Calculated properties

When PrBiSe2Cl2 [P4mm] is calculated with PBE+D3(BJ), the net magnetization is 0.3 μ_B/atom.
When Mn₃AlSi [No. 221] (under 10 GPa) is calculated with DFT (LDA), the net magnetization is 0.7 μ_B/atom.